Computed values

At the DD-RSH-CAM level, P on the O site in wurtzite BeO shows a nearest-neighbour P–O distance, charge state +5 of 1.60 Å, a displacement of P from the lattice site in charge state +5 of 1.38 Å, a nearest-neighbour P–O distance, charge state +3 of 1.66 Å, a displacement of P from the lattice site in charge state +3 of 0.97 Å, a nearest-neighbour P–O distance, charge state +2 of 1.71 Å and a displacement of P from the lattice site in charge state +2 of 0.43 Å.